| Compound | Symmetry | Functional | Remark | Result |
|---|---|---|---|---|
| TmMo₂O₇F | P2/c | r2SCAN shifted to the HSE06 gap | 4f levels left out | onset of direct absorption at 1 per μm 4.86 eV; calculated onset above band gap 0.47 eV; onset of direct absorption at 10 per μm 4.98 eV; direct absorption at 589 nm 0.00 per μm; efficiency of an ideal solar cell 0.5 μm thick by direct absorption 0.0 % |
| Sr₂CdUO₆ | P2₁/c | DFT (r2SCAN) | - | energy above hull 2 meV/atom; cohesive energy 5.69 eV/atom; density 6.88 g/cm³; formation energy with spin-orbit coupling -2.996 eV/atom |